{"formula": "gaseous ScH(NHMe)2", "case": "name: hydridobis(methylamido)scandium", "xc": "G0W0@ωB97X-D3(BJ)//ωB97X-D3(BJ)", "remark": "not checked against measurements", "binding energy of occupied level 13 (counted from the highest, with levels of like energy grouped) [eV]": 38.2}